DFT results

compound & case & functional & remark & distance from the As centre to the nearest ligand Cl atom [Å] & center-to-ligand d_max(As–Cl) [Å] & As–O distance [Å] & θ(Cl–As–Cl) [degrees] & smallest Cl–As–O valence angle [degrees] & maximum bond angle θ(Cl-As-O) [degrees] \\
\hline
gaseous AsCl2(OiPr)⁺ & doublet, cation of: dichloro(isopropoxy)arsine & ωB97X-D3(BJ) & the ion is at best metastable & 2.077 & 2.094 & 1.697 & 109 & 105 & 110 \\